DFT results

MnCu6Zn intermetallic [No. 187]; r2SCAN meta-GGA; minimum Cu–Cu interatomic distance 2.54 Å; shortest Cu–Zn bond length 2.58 Å; shortest Mn–Cu bond length 2.58 Å
SrNpTaO6 [P-31c]; r2SCAN meta-GGA; shortest Ta–O bond length 2.00 Å; shortest Np–O bond length 2.14 Å; shortest Sr–O bond length 2.57 Å
scandium bismuth selenide (Sc4BiSe2) [No. 63]; r2SCAN meta-GGA; shortest Sc–Se bond length 2.60 Å; shortest Sc–Bi bond length 2.96 Å
Y2TaPt9 intermetallic [No. 123]; r2SCAN meta-GGA; minimum Pt–Pt interatomic distance 2.76 Å; shortest Ta–Pt bond length 2.76 Å; shortest Y–Pt bond length 2.87 Å
RbAgB2Br8 [No. 148]; r²SCAN+rVV10; shortest B–Br bond length 2.01 Å; shortest Ag–Br bond length 2.87 Å; shortest Rb–Br bond length 3.63 Å
Ba2NiRh intermetallic [No. 160]; r²SCAN+rVV10; shortest Ni–Rh bond length 2.46 Å; shortest Ba–Ni bond length 3.19 Å; shortest Ba–Rh bond length 3.19 Å
Y4Ni2Ga5 [P2/m]; r2SCAN meta-GGA; minimum Ni–Ni interatomic distance 2.51 Å; shortest Ni–Ga bond length 2.58 Å; minimum Ga–Ga interatomic distance 2.67 Å; shortest Y–Ni bond length 2.81 Å
barium lanthanum bismuth oxide (BaLaBiO4) [No. 74]; r2SCAN meta-GGA; shortest Bi–O bond length 2.41 Å; shortest La–O bond length 2.44 Å; shortest Ba–O bond length 2.54 Å
indium gallium bromide (InGa2Br8) [No. 12]; r²SCAN+rVV10; shortest Ga–Br bond length 2.29 Å; shortest In–Br bond length 2.91 Å
CaCu5Al7 intermetallic [No. 44]; r2SCAN meta-GGA; shortest Cu–Al bond length 2.50 Å; minimum Cu–Cu interatomic distance 2.53 Å; minimum Al–Al interatomic distance 2.63 Å; shortest Ca–Al bond length 2.98 Å
Ba3SnO [Imma]; r²SCAN+rVV10; shortest Ba–O bond length 2.72 Å; shortest Ba–Sn bond length 3.69 Å
palladium indium sulfide (Pd8In2S) [No. 71]; r2SCAN meta-GGA; shortest Pd–S bond length 2.29 Å; shortest Pd–In bond length 2.77 Å; minimum Pd–Pd interatomic distance 2.77 Å